First-principles data

Formula	Space group	Case	Method	Result
tetragonal Ru2WO6	P-421m	-	r²SCAN	shear elastic modulus 98 GPa; elastic modulus (E) 263 GPa
monoclinic Ru2P2S	P21	-	r²SCAN+rVV10	calculated energy band gap 0.00 eV
CuNbCO5	C2/c	-	r²SCAN+rVV10	V/N 10.7 Å³/atom
Ti2Mn2FeAl	Cmcm	(100) surface	r²SCAN	γ_surf 1.99 J m-2
orthorhombic TiP2S6	Fdd2	-	DD-r²SCANH	calculated energy band gap 2.81 eV
YCu2O4	C2/c	-	r²SCAN+U	V/N 10.9 Å³/atom
orthorhombic CuNiFeS4	Imma	-	r²SCAN+rVV10	V/N 16.1 Å³/atom
rhombohedral Rh4PtZn4Ge	R-3m	-	r²SCAN	V/N 13.5 Å³/atom